Relaxed structures from a DFT study of N on S's site at the S core of the 30° Shockley partial in ZnS (F-43m)

They can include metastable forms and reference structures, such as a clean host or a free molecule. Learned potentials proposed many of the starting structures, and made any amorphous part.

The defect in the dipole's cell (NS287Zn288, charge +1), relaxed in r2SCAN:
576
Lattice="20.4859 -18.6917 0.9476 19.2474 18.6917 -1.1336 0 0 15.2456" pbc="T T T"
Zn 12.67 9.677 -0.466
Zn 25.918 9.814 -0.528
S 12.694 12.034 -0.465
S 25.935 12.119 -0.484
S 21.556 5.84 -0.366
Zn 17.092 6.562 -0.367
Zn 23.736 6.655 -0.426
S 17.092 8.905 -0.402
S 23.728 8.974 -0.444
Zn 19.296 9.701 -0.397
S 19.313 12.036 -0.379
Zn 14.915 12.797 -0.393
Zn 21.519 12.837 -0.407
Zn 21.616 3.515 -0.281
S 21.558 15.168 -0.342
Zn 17.19 15.933 -0.308
S 24.025 -0.4 -0.077
Zn 19.649 0.39 -0.089
Zn 26.154 0.445 -0.109
Zn 13.043 0.304 0.044
S 22.008 -3.502 0.092
Zn 17.584 -2.746 0.103
Zn 24.201 -2.739 0.112
S 15.42 -3.555 0.184
S 28.753 -3.443 0.217
Zn 15.448 -5.874 0.26
Zn 28.739 -5.829 0.303
S 13.276 -6.683 0.377
Zn 10.7 -3.058 0.55
Zn 30.995 -2.776 0.537
Zn 8.823 -5.5 0.57
N 8.836 -3.554 0.619
S 35.449 -3.548 0.623
Zn 4.527 -2.742 0.739
S 37.779 -0.415 0.748
S 4.584 -0.392 0.842
S 31.182 -0.398 0.807
Zn 35.611 0.382 0.798
Zn 2.423 0.404 0.901
Zn 8.858 0.426 0.873
S 35.746 2.712 0.981
Zn 4.825 3.51 1.076
Zn 31.466 3.608 1.112
S 10.952 -0.618 1.244
S 9.281 2.714 1.155
S 31.44 5.902 1.182
Zn 7.105 6.61 1.228
Zn 29.256 0.631 1.314
S 29.252 2.875 1.346
Zn 11.549 3.379 1.435
S 11.552 5.747 1.399
Zn 27.017 6.7 1.352
S 13.774 8.893 1.447
S 27.005 9 1.366
Zn 24.807 12.87 1.41
S 18.235 5.817 1.545
S 24.85 5.863 1.476
Zn 13.762 6.539 1.485
Zn 20.43 6.608 1.536
S 20.411 8.936 1.507
Zn 15.984 9.677 1.5
Zn 22.608 9.738 1.464
S 16.008 12.022 1.514
S 22.61 12.06 1.492
Zn 18.22 12.812 1.53
S 16.116 2.692 1.596
S 22.735 2.72 1.634
Zn 18.306 3.487 1.626
Zn 24.885 3.55 1.554
S 18.267 15.151 1.594
Zn 20.482 15.953 1.571
S 20.746 -0.401 1.84
S 27.325 -0.382 1.827
Zn 16.411 0.377 1.822
Zn 22.907 0.399 1.817
S 14.279 -0.471 1.88
S 23.083 -15.95 2.017
S 18.699 -3.514 2.02
S 25.357 -3.486 2.038
Zn 20.881 -2.733 1.991
Zn 18.708 -15.176 2.054
S 18.76 -12.844 2.128
S 25.372 -12.837 2.104
Zn 20.968 -12.056 2.094
S 20.985 -9.719 2.121
Zn 23.19 -8.945 2.119
S 23.185 -6.601 2.091
Zn 18.751 -5.845 2.1
Zn 25.389 -5.84 2.124
Zn 14.293 -2.805 2.074
Zn 27.567 -2.75 2.085
Zn 14.408 -12.048 2.216
S 27.619 -9.727 2.181
Zn 16.585 -8.953 2.176
S 16.564 -6.631 2.168
S 29.852 -6.611 2.226
Zn 7.941 -2.896 2.223
S 14.391 -9.741 2.263
Zn 29.836 -8.981 2.274
Zn 12.155 -5.988 2.304
S 12.164 -3.695 2.261
Zn 9.948 -8.896 2.376
S 9.921 -6.594 2.4
Zn 32.078 -5.885 2.384
S 32.117 -3.522 2.446
Zn 34.36 -2.773 2.532
S 5.64 -3.51 2.605
S 7.759 -0.483 2.679
S 34.489 -0.423 2.695
Zn 32.358 0.431 2.736
Zn 38.88 0.389 2.666
S 1.319 -0.396 2.801
Zn 5.647 0.395 2.768
Zn 34.697 3.524 2.9
S 5.923 2.731 2.985
S 32.481 2.741 3.002
Zn 8.166 3.477 3.061
S 8.212 5.823 3.141
Zn 30.34 6.695 3.099
S 28.136 5.932 3.247
S 10.455 8.913 3.244
Zn 28.116 3.646 3.264
Zn 10.442 6.548 3.288
Zn 12.67 9.676 3.345
Zn 25.901 9.776 3.281
S 12.694 12.032 3.346
S 25.902 12.084 3.315
S 11.052 -0.59 3.377
S 12.771 2.651 3.38
S 14.906 5.798 3.404
S 21.551 5.834 3.445
Zn 17.111 6.58 3.445
Zn 23.732 6.643 3.385
S 17.099 8.918 3.41
S 23.713 8.96 3.367
Zn 19.303 9.708 3.414
S 19.317 12.043 3.432
Zn 14.915 12.796 3.419
Zn 21.521 12.842 3.402
S 19.438 2.712 3.549
S 26.005 2.749 3.466
Zn 14.973 3.462 3.481
Zn 21.613 3.51 3.531
S 21.575 15.173 3.46
Zn 17.188 15.933 3.508
S 24.026 -0.4 3.742
Zn 13.177 0.364 3.728
Zn 19.63 0.388 3.733
Zn 26.155 0.445 3.707
S 17.465 -0.408 3.763
Zn 21.992 -15.169 3.925
S 22.008 -3.502 3.912
Zn 17.575 -2.739 3.916
Zn 24.201 -2.738 3.927
S 19.779 -15.966 3.954
S 22.059 -12.831 3.997
Zn 17.679 -12.056 4.044
Zn 24.272 -12.057 4.008
S 24.301 -9.711 4.028
Zn 19.88 -8.946 4.031
S 19.863 -6.612 4.011
S 26.525 -6.588 4.041
Zn 22.06 -5.841 3.993
S 15.401 -3.534 4.002
S 28.753 -3.443 4.029
S 15.475 -12.847 4.116
S 17.68 -9.728 4.081
Zn 26.513 -8.947 4.078
Zn 15.448 -5.858 4.076
Zn 28.739 -5.829 4.115
Zn 11.056 -2.924 4.128
Zn 13.285 -8.98 4.184
S 13.275 -6.676 4.212
S 11.065 -9.693 4.272
Zn 8.864 -5.834 4.342
S 8.838 -3.516 4.345
Zn 30.995 -2.775 4.349
S 35.448 -3.548 4.436
Zn 4.551 -2.728 4.511
Zn 8.9 0.357 4.514
S 31.183 -0.397 4.62
S 37.779 -0.415 4.569
Zn 35.611 0.382 4.614
S 4.563 -0.389 4.664
Zn 2.404 0.406 4.72
S 35.746 2.712 4.796
S 9.333 2.637 4.942
Zn 4.82 3.517 4.886
Zn 31.466 3.615 4.924
S 31.438 5.91 4.993
Zn 7.107 6.607 5.041
Zn 29.257 0.634 5.129
S 29.252 2.878 5.159
S 11.557 5.743 5.207
Zn 27.017 6.697 5.165
S 27.009 9 5.177
Zn 24.815 12.861 5.229
Zn 11.588 3.369 5.251
S 24.849 5.861 5.289
Zn 13.765 6.544 5.299
Zn 20.432 6.609 5.349
S 13.775 8.899 5.258
S 20.412 8.938 5.319
Zn 15.986 9.681 5.312
Zn 22.607 9.738 5.277
S 16.012 12.027 5.326
S 22.614 12.063 5.301
Zn 18.224 12.815 5.342
S 16.115 2.704 5.412
S 22.731 2.719 5.447
Zn 18.306 3.487 5.442
Zn 24.883 3.547 5.366
S 18.238 5.819 5.357
S 18.278 15.154 5.404
Zn 20.497 15.954 5.378
S 27.327 -0.381 5.641
Zn 16.318 0.377 5.636
Zn 22.895 0.397 5.631
S 14.148 -0.413 5.688
S 20.729 -0.401 5.658
S 23.08 -15.949 5.826
S 18.682 -3.506 5.839
Zn 20.87 -2.733 5.806
Zn 18.708 -15.176 5.869
S 18.761 -12.844 5.943
S 25.371 -12.831 5.913
Zn 20.968 -12.056 5.909
S 20.986 -9.719 5.935
Zn 23.191 -8.945 5.933
S 23.187 -6.601 5.904
Zn 18.744 -5.838 5.916
Zn 25.39 -5.84 5.936
S 25.358 -3.486 5.851
Zn 14.273 -2.745 5.891
Zn 27.568 -2.75 5.897
Zn 14.405 -12.035 6.035
S 27.621 -9.729 5.99
Zn 16.58 -8.939 5.993
S 16.553 -6.614 5.99
S 29.853 -6.611 6.037
S 14.384 -9.724 6.091
Zn 29.838 -8.981 6.084
Zn 12.152 -5.871 6.102
S 12.12 -3.562 6.072
Zn 9.964 -8.921 6.198
S 9.947 -6.613 6.247
Zn 32.079 -5.885 6.196
S 32.118 -3.522 6.257
Zn 34.361 -2.772 6.345
Zn 7.8 -2.717 6.308
S 5.595 -3.509 6.425
S 7.843 -0.388 6.447
S 34.488 -0.423 6.509
Zn 32.359 0.435 6.549
Zn 38.889 0.387 6.485
S 1.331 -0.397 6.63
Zn 5.694 0.403 6.552
Zn 34.697 3.528 6.713
S 5.934 2.74 6.782
S 32.48 2.746 6.814
Zn 8.192 3.441 6.847
S 8.221 5.803 6.937
Zn 30.344 6.698 6.916
Zn 28.115 3.65 7.077
S 28.138 5.936 7.061
Zn 10.444 6.549 7.095
S 10.457 8.915 7.054
Zn 25.9 9.769 7.095
S 25.895 12.079 7.131
S 12.767 2.676 7.203
S 14.909 5.806 7.217
Zn 23.73 6.64 7.198
S 17.102 8.922 7.221
S 23.712 8.959 7.179
Zn 12.671 9.678 7.157
Zn 19.305 9.711 7.227
S 12.697 12.035 7.158
S 19.322 12.046 7.244
Zn 14.918 12.799 7.232
Zn 21.529 12.843 7.216
S 26.005 2.75 7.278
Zn 14.962 3.466 7.297
Zn 21.607 3.506 7.344
S 21.549 5.832 7.258
Zn 17.112 6.584 7.257
S 21.576 15.175 7.278
Zn 17.199 15.933 7.32
S 10.944 -0.532 7.436
S 19.43 2.711 7.364
Zn 19.587 0.384 7.542
Zn 26.152 0.445 7.517
S 17.409 -0.398 7.573
S 24.023 -0.401 7.551
Zn 12.995 0.358 7.605
Zn 21.996 -15.171 7.739
S 22.004 -3.502 7.723
Zn 17.548 -2.727 7.734
Zn 24.197 -2.739 7.738
S 19.784 -15.968 7.766
S 22.062 -12.833 7.809
Zn 24.275 -12.057 7.82
S 24.304 -9.711 7.84
Zn 19.88 -8.945 7.843
S 19.862 -6.611 7.822
Zn 22.059 -5.842 7.804
S 15.364 -3.498 7.825
S 28.755 -3.443 7.84
S 15.474 -12.842 7.929
Zn 17.679 -12.052 7.857
S 17.68 -9.724 7.892
Zn 26.516 -8.947 7.888
S 26.528 -6.589 7.851
Zn 15.429 -5.825 7.892
Zn 28.741 -5.83 7.926
Zn 13.273 -8.92 7.998
S 13.241 -6.604 8.026
Zn 11.011 -2.72 8.013
S 11.07 -9.689 8.098
Zn 8.847 -5.834 8.172
S 8.83 -3.526 8.228
S 35.455 -3.546 8.247
Zn 30.995 -2.775 8.16
Zn 4.541 -2.717 8.355
S 31.181 -0.396 8.429
S 37.785 -0.416 8.384
Zn 9.096 0.365 8.394
Zn 35.616 0.381 8.426
S 4.632 -0.379 8.477
Zn 2.455 0.402 8.536
S 35.75 2.71 8.605
Zn 4.834 3.515 8.692
Zn 31.467 3.62 8.737
S 9.318 2.696 8.774
S 31.438 5.916 8.81
Zn 7.116 6.603 8.835
Zn 29.257 0.637 8.936
S 29.253 2.882 8.97
S 11.559 5.77 9.022
Zn 27.017 6.701 8.979
S 27.009 9.003 8.992
Zn 11.564 3.4 9.052
S 24.849 5.861 9.101
Zn 13.769 6.551 9.112
S 13.779 8.905 9.072
S 20.413 8.938 9.131
Zn 15.99 9.684 9.125
Zn 22.609 9.741 9.092
S 16.016 12.03 9.138
S 22.619 12.066 9.115
Zn 24.822 12.868 9.058
S 16.104 2.704 9.229
Zn 24.881 3.548 9.178
S 18.236 5.818 9.17
Zn 20.429 6.609 9.162
Zn 18.229 12.817 9.155
S 18.287 15.156 9.219
Zn 20.509 15.955 9.203
S 22.729 2.718 9.259
Zn 18.295 3.485 9.258
S 27.328 -0.381 9.449
Zn 22.886 0.395 9.436
S 14.1 -0.399 9.549
S 20.719 -0.402 9.455
Zn 16.275 0.377 9.471
S 23.094 -15.951 9.635
S 18.671 -3.505 9.645
Zn 20.86 -2.734 9.614
Zn 18.712 -15.178 9.68
S 25.378 -12.833 9.722
Zn 20.972 -12.058 9.72
S 20.99 -9.721 9.743
Zn 23.194 -8.947 9.744
S 23.189 -6.603 9.713
Zn 18.738 -5.836 9.723
Zn 25.392 -5.841 9.746
S 25.36 -3.486 9.66
Zn 14.233 -2.724 9.736
Zn 27.569 -2.749 9.707
S 18.765 -12.847 9.751
Zn 14.402 -12.019 9.841
S 27.624 -9.731 9.797
Zn 16.577 -8.931 9.8
S 16.545 -6.607 9.792
S 29.854 -6.612 9.848
S 14.378 -9.706 9.891
Zn 29.84 -8.982 9.895
Zn 12.124 -5.802 9.942
Zn 9.964 -8.911 10.022
Zn 32.08 -5.884 10.007
S 12.059 -3.485 9.954
S 9.939 -6.604 10.071
S 32.118 -3.521 10.068
Zn 34.362 -2.773 10.154
Zn 7.823 -2.723 10.207
S 5.608 -3.5 10.253
S 7.952 -0.384 10.29
S 34.486 -0.424 10.318
Zn 38.907 0.386 10.294
S 1.354 -0.395 10.437
Zn 5.776 0.4 10.378
Zn 32.358 0.433 10.357
Zn 34.698 3.526 10.518
S 5.938 2.741 10.595
S 32.482 2.743 10.622
Zn 8.177 3.484 10.659
Zn 30.341 6.71 10.733
S 8.216 5.835 10.752
Zn 28.116 3.653 10.888
S 28.139 5.938 10.873
Zn 10.446 6.554 10.914
S 10.458 8.92 10.869
Zn 25.9 9.779 10.911
S 12.732 2.659 11.008
S 14.901 5.793 11.03
Zn 23.729 6.642 11.01
S 17.101 8.917 11.033
S 23.713 8.96 10.991
Zn 12.672 9.679 10.97
Zn 19.305 9.71 11.039
S 12.697 12.036 10.97
S 25.899 12.086 10.953
Zn 14.917 12.798 11.043
Zn 21.532 12.847 11.032
S 26.006 2.751 11.088
Zn 14.935 3.447 11.11
S 21.548 5.832 11.07
Zn 17.104 6.577 11.069
S 19.325 12.046 11.056
S 21.598 15.179 11.098
Zn 17.194 15.933 11.127
S 19.429 2.709 11.176
Zn 21.605 3.506 11.156
Zn 19.594 0.382 11.347
Zn 26.153 0.446 11.324
S 17.422 -0.405 11.376
S 24.025 -0.401 11.354
Zn 12.936 0.337 11.44
Zn 22.007 -15.175 11.548
S 22.007 -3.504 11.525
Zn 17.534 -2.735 11.545
Zn 24.2 -2.739 11.546
S 19.792 -15.969 11.576
S 22.067 -12.836 11.62
Zn 24.281 -12.061 11.631
Zn 19.882 -8.947 11.649
S 19.864 -6.614 11.624
Zn 22.06 -5.843 11.611
S 15.351 -3.507 11.645
S 15.476 -12.845 11.728
Zn 17.681 -12.055 11.662
S 17.683 -9.729 11.691
S 24.306 -9.714 11.651
Zn 26.518 -8.95 11.695
S 26.528 -6.591 11.661
Zn 15.424 -5.83 11.702
Zn 28.74 -5.829 11.736
S 28.754 -3.443 11.65
Zn 13.267 -8.915 11.804
S 13.235 -6.602 11.832
S 11.064 -9.677 11.924
Zn 8.862 -5.823 12.013
Zn 30.995 -2.775 11.971
Zn 11.006 -2.736 11.951
S 8.829 -3.522 12.125
S 35.452 -3.546 12.057
Zn 4.58 -2.719 12.202
S 31.181 -0.397 12.24
S 37.783 -0.415 12.185
Zn 35.615 0.382 12.232
S 4.664 -0.377 12.287
Zn 2.48 0.397 12.345
Zn 9.015 0.371 12.258
S 11.076 -0.507 12.392
S 35.75 2.711 12.413
Zn 4.838 3.506 12.51
Zn 31.466 3.612 12.545
S 9.268 2.71 12.587
S 31.44 5.906 12.616
Zn 29.255 0.633 12.748
Zn 7.109 6.613 12.652
S 29.252 2.877 12.779
S 11.552 5.743 12.839
Zn 27.018 6.708 12.79
S 27.01 9.008 12.805
Zn 11.524 3.361 12.855
S 24.851 5.865 12.912
Zn 13.758 6.537 12.923
S 13.775 8.893 12.884
S 20.413 8.937 12.944
Zn 15.984 9.677 12.935
Zn 22.61 9.742 12.905
S 16.012 12.023 12.948
S 22.618 12.066 12.929
Zn 24.819 12.88 12.883
S 16.1 2.688 13.039
Zn 24.884 3.552 12.988
S 18.232 5.814 12.982
Zn 20.426 6.607 12.973
Zn 18.224 12.813 12.964
S 18.276 15.152 13.026
Zn 20.493 15.953 13.002
S 22.734 2.72 13.068
Zn 18.289 3.481 13.067
Zn 22.901 0.398 13.243
S 20.739 -0.403 13.256
S 27.325 -0.382 13.259
Zn 16.331 0.359 13.293
S 23.097 -15.954 13.449
S 18.689 -3.514 13.44
Zn 20.872 -2.734 13.418
S 14.185 -0.435 13.392
Zn 18.713 -15.178 13.488
S 25.377 -12.839 13.537
Zn 20.971 -12.058 13.528
S 23.188 -6.603 13.523
Zn 18.746 -5.844 13.527
S 25.358 -3.487 13.47
Zn 27.567 -2.75 13.518
S 18.764 -12.846 13.56
Zn 14.406 -12.038 13.643
S 20.988 -9.721 13.553
S 27.62 -9.724 13.612
Zn 16.584 -8.947 13.602
Zn 23.193 -8.947 13.553
S 16.558 -6.626 13.587
Zn 25.391 -5.842 13.556
Zn 14.227 -2.754 13.578
S 14.387 -9.73 13.68
Zn 29.838 -8.978 13.708
S 29.853 -6.609 13.661
Zn 9.954 -8.874 13.85
Zn 12.122 -5.851 13.769
Zn 32.079 -5.883 13.818
S 9.923 -6.575 13.929
S 12.069 -3.552 13.873
S 32.117 -3.52 13.879
Zn 34.361 -2.772 13.965
S 5.651 -3.496 14.093
S 34.487 -0.423 14.127
Zn 38.895 0.388 14.096
S 1.337 -0.396 14.228
S 7.927 -0.434 14.186
Zn 5.765 0.372 14.226
Zn 32.358 0.431 14.168
Zn 7.961 -2.848 14.277
Zn 34.698 3.524 14.329
S 5.929 2.726 14.42
S 32.481 2.74 14.433
Zn 8.156 3.494 14.477
Zn 30.341 6.69 14.537
S 8.209 5.84 14.571
Zn 28.115 3.646 14.698
S 28.136 5.931 14.682
Zn 10.441 6.552 14.719
S 10.456 8.918 14.68
S 12.702 2.588 14.831
S 14.888 5.764 14.841
S 26.005 2.749 14.899
Zn 14.92 3.414 14.915
S 19.442 2.713 14.982
S 17.494 -0.417 15.181
S 19.786 -15.967 15.387
Zn 22.001 -15.173 15.357
S 22.063 -12.834 15.43
Zn 24.277 -12.06 15.441
S 19.864 -6.614 15.437
Zn 22.06 -5.842 15.423
S 15.475 -12.848 15.54
Zn 17.68 -12.057 15.473
S 17.681 -9.73 15.505
S 24.303 -9.713 15.463
Zn 19.881 -8.948 15.46
Zn 26.514 -8.948 15.511
S 26.525 -6.589 15.475
Zn 13.287 -8.982 15.604
S 11.071 -9.702 15.719
